DFT results

compound	system	theory	result
transition state in the aqueous cleavage of the Sn-O bond of Sn(OH)3-OSn(OH)3 (a cluster model of SnO2) by water	no further explicit waters, etchant at 1 mol/L, hydrolysis; at this point: Sn-O breaks	ωB97M-V/SMD//B3LYP-D4	Sn-O WBO (bond to leaving group) 0.06; IAO partial charge of the central Sn 2.01 e; partial charge on the leaving oxygen from intrinsic atomic orbital analysis -0.89 e
second saddle point on the path by which Cl⁻ cleaves the Sn–O bond of the SnO2 model compound Sn(OH)3-OSn(OH)3 in water	3 further explicit waters, etchant at 1 mol/L, a path on which the metal first binds the new group; at this point: Sn-O breaks	ωB97M-V/SMD//B3LYP-D4	Sn-O WBO (bond to leaving group) 0.04; IAO partial charge of the central Sn 1.85 e; partial charge on the leaving oxygen from intrinsic atomic orbital analysis -0.91 e
intermediate (INT) along the aqueous-phase pathway for Sn–O bond breaking by F⁻ in the Sn(OH)2F-OSn(OH)3 cluster model of SnO2	3 further explicit waters, etchant at 1 mol/L, a path on which the metal first binds the new group; at this point: with the bond whole and a new group other than water on the metal	ωB97M-V/SMD//B3LYP-D4	Sn-O WBO (bond to leaving group) 0.36; IAO partial charge of the central Sn 2.02 e; partial charge on the leaving oxygen from intrinsic atomic orbital analysis -0.86 e
first intermediate in the aqueous cleavage of the Sn-O bond of Sn(OH)3-OSn(OH)3 (a cluster model of SnO2) by F⁻	4 further explicit waters, etchant at 1 mol/L, a path on which the metal first binds the new group; at this point: with the bond whole and a new group other than water on the metal	ωB97M-V/SMD//B3LYP-D4	Sn-O WBO (bond to leaving group) 0.23; IAO partial charge of the central Sn 1.97 e; partial charge on the leaving oxygen from intrinsic atomic orbital analysis -0.70 e; Wiberg bond order (WBO) of the new tin–fluorine bond 0.46
first intermediate in the aqueous cleavage of the Sn-O bond of Sn(OH)3-OIn(OH)2(H2O) (a cluster model of an oxide of In, Ga, Zn or Sn, such as IGZO or ITO) by H2O2 (keeping its O-O bond)	3 further explicit waters, etchant at 1 mol/L, a path on which the metal first binds the new group; at this point: with the bond whole and a new group other than water on the metal	ωB97M-V/SMD//B3LYP-D4	Sn-O WBO (bond to leaving group) 0.41; IAO partial charge of the central Sn 1.94 e; partial charge on the leaving oxygen from intrinsic atomic orbital analysis -0.87 e
third intermediate in the aqueous cleavage of the Sn-O bond of Sn(OH)3-OGa(OH)2(H2O) (a cluster model of an oxide of In, Ga, Zn or Sn, such as IGZO or ITO) by H3PO4	3 further explicit waters, etchant at 1 mol/L, a path on which the metal first binds the new group; at this point: with the bond whole and a new group other than water on the metal	ωB97M-V/SMD//B3LYP-D4	Sn-O WBO (bond to leaving group) 0.35; IAO partial charge of the central Sn 1.96 e; partial charge on the leaving oxygen from intrinsic atomic orbital analysis -0.83 e
the intermediate in the aqueous cleavage of the Sn-O bond of Sn(OH)3-OSn(OH)3 (a cluster model of SnO2) by HF	2 further explicit waters, etchant at 1 mol/L, a path on which the metal first binds the new group; at this point: with the bond whole and a new group other than water on the metal	ωB97M-V/SMD//B3LYP-D4	Sn-O WBO (bond to leaving group) 0.44; IAO partial charge of the central Sn 2.02 e; partial charge on the leaving oxygen from intrinsic atomic orbital analysis -0.85 e; Wiberg bond order (WBO) of the new tin–fluorine bond 0.47
second transition state in the aqueous cleavage of the Sn-O bond of Sn(OH)3-OSi(OH)3 (a cluster model of a silicate of Sn) by HF	3 further explicit waters, etchant at 1 mol/L, a path on which the metal first binds the new group; at this point: Sn-O breaks	ωB97M-V/SMD//B3LYP-D4	Sn-O WBO (bond to leaving group) 0.05; IAO partial charge of the central Sn 2.03 e; partial charge on the leaving oxygen from intrinsic atomic orbital analysis -0.92 e
transition state in the aqueous cleavage of the Sn-O bond of Sn(OH)3-OGa(OH)2(H2O) (a cluster model of an oxide of In, Ga, Zn or Sn, such as IGZO or ITO) by acid hydrolysis with H3O⁺	3 further explicit waters, etchant at 1 mol/L, hydrolysis; at this point: Sn-O breaks and H transfer	ωB97M-V/SMD//B3LYP-D4	Sn-O WBO (bond to leaving group) 0.04; IAO partial charge of the central Sn 1.99 e; partial charge on the leaving oxygen from intrinsic atomic orbital analysis -0.86 e
the second transition state in the aqueous cleavage of the Sn-O bond of Sn(OH)3-OSi(OH)3 (a cluster model of a silicate of Sn) by HCl	3 further explicit waters, etchant at 1 mol/L, its parts already together, a path on which the metal first binds the new group; at this point: 2 H transfers	ωB97M-V/SMD//B3LYP-D4	Sn-O WBO (bond to leaving group) 0.37; IAO partial charge of the central Sn 1.83 e; partial charge on the leaving oxygen from intrinsic atomic orbital analysis -0.95 e
first transition state in the aqueous cleavage of the Sn-O bond of Sn(OH)3-OSn(OH)3 (a cluster model of SnO2) by NH2OH (by its O)	3 further explicit waters, etchant at 1 mol/L, a path on which the metal first binds the new group; at this point: Sn-O forms	ωB97M-V/SMD//B3LYP-D4	Sn-O WBO (bond to leaving group) 0.41; IAO partial charge of the central Sn 1.97 e; partial charge on the leaving oxygen from intrinsic atomic orbital analysis -0.85 e; bond order (Wiberg) of the nascent Sn–O bond 0.04
the first transition state in the aqueous cleavage of the Sn-O bond of Sn(OH)3-OSn(OH)3 (a cluster model of SnO2) by two HF	3 further explicit waters, etchant at 1 mol/L, its parts already together, a path on which the metal first binds the new group; at this point: Sn-F forms and H transfer	ωB97M-V/SMD//B3LYP-D4	Sn-O WBO (bond to leaving group) 0.37; IAO partial charge of the central Sn 1.98 e; partial charge on the leaving oxygen from intrinsic atomic orbital analysis -0.85 e; bond order (Wiberg) of the nascent Sn–F bond 0.04